{"formula": "PbFCl-type SrClF", "xc": "r2SCAN", "crystallographic density Dx [g/cm³]": 3.97, "energy above the convex hull of competing phases [meV/atom]": -57, "atomisation energy per atom [eV/atom]": 4.93}
{"formula": "CuTi₅Sb₃", "sg": "P6₃/mcm, no. 193", "xc": "r2SCAN", "crystallographic density Dx [g/cm³]": 7.05, "energy above the convex hull of competing phases [meV/atom]": -33, "atomisation energy per atom [eV/atom]": 4.43, "density of states at the Fermi level [per eV per atom]": 0.53}
{"formula": "Sr₃OI₃Cl", "sg": "P1̄, no. 2", "xc": "r²SCAN+rVV10", "crystallographic density Dx [g/cm³]": 4.28, "energy above the convex hull of competing phases [meV/atom]": 59, "atomisation energy per atom [eV/atom]": 4.19}
{"formula": "VSnS₂", "sg": "P6₃/mmc, no. 194", "xc": "r2SCAN", "crystallographic density Dx [g/cm³]": 4.98, "energy above the convex hull of competing phases [meV/atom]": 92, "atomisation energy per atom [eV/atom]": 4.29, "density of states at the Fermi level [per eV per atom]": 0.35}
{"formula": "WI₄F₂", "sg": "I4/m, no. 87", "xc": "r²SCAN+rVV10", "crystallographic density Dx [g/cm³]": 5.84, "atomisation energy per atom [eV/atom]": 3.30, "density of states at the Fermi level [per eV per atom]": 0.07}
{"formula": "NiSbAs", "sg": "Pmn2₁, no. 31", "xc": "r2SCAN", "crystallographic density Dx [g/cm³]": 7.60, "energy above the convex hull of competing phases [meV/atom]": 11, "atomisation energy per atom [eV/atom]": 3.58, "density of states at the Fermi level [per eV per atom]": 0.43}
{"formula": "BaIrIn2Pb2", "sg": "Pmma", "xc": "r2SCAN", "crystallographic density Dx [g/cm³]": 9.72, "energy above the convex hull of competing phases [meV/atom]": 44, "atomisation energy per atom [eV/atom]": 3.69, "density of states at the Fermi level [per eV per atom]": 0.29}
{"formula": "Ti₂CoS₄", "sg": "Fd3̄m, no. 227", "xc": "PBEsol", "crystallographic density Dx [g/cm³]": 4.04, "density of states at the Fermi level [per eV per atom]": 0.68}
{"formula": "β-BiAsO₄", "xc": "r2SCAN", "crystallographic density Dx [g/cm³]": 7.61, "energy above the convex hull of competing phases [meV/atom]": -136, "atomisation energy per atom [eV/atom]": 4.18, "lab value": "density = 7.64 g/cm³ (tetrarooseveltite, scheelite type, from X-ray cell)"}
{"formula": "HgAs₂", "sg": "P6₃/mmc, no. 194", "xc": "HSE06+D3", "crystallographic density Dx [g/cm³]": 7.69, "energy above the convex hull of competing phases [meV/atom]": 81}
{"formula": "TmB2C2", "sg": "P4/mbm", "xc": "r2SCAN", "crystallographic density Dx [g/cm³]": 7.28, "energy above the convex hull of competing phases [meV/atom]": -9, "density of states at the Fermi level [per eV per atom]": 0.17}
{"formula": "cubic double perovskite TaScBa₂O₆", "xc": "r²SCAN+rVV10", "crystallographic density Dx [g/cm³]": 7.16, "atomisation energy per atom [eV/atom]": 6.98}
{"formula": "Li₂ThC₃N₆", "sg": "P3₁12, no. 151", "xc": "r2SCAN", "crystallographic density Dx [g/cm³]": 3.93, "atomisation energy per atom [eV/atom]": 5.79}
{"formula": "Ga₂Be₂Cu₂Co₃", "sg": "I4/mmm, no. 139", "xc": "r2SCAN", "crystallographic density Dx [g/cm³]": 8.11, "atomisation energy per atom [eV/atom]": 4.07, "density of states at the Fermi level [per eV per atom]": 0.21}
{"formula": "CsBrF2", "sg": "P4/mmm", "xc": "r²SCAN+rVV10", "crystallographic density Dx [g/cm³]": 4.07, "energy above the convex hull of competing phases [meV/atom]": -1, "atomisation energy per atom [eV/atom]": 2.91}
{"formula": "calcite-type InBO₃", "sg": "R3̄c, no. 167", "xc": "r2SCAN", "crystallographic density Dx [g/cm³]": 5.49, "energy above the convex hull of competing phases [meV/atom]": -90, "atomisation energy per atom [eV/atom]": 5.71}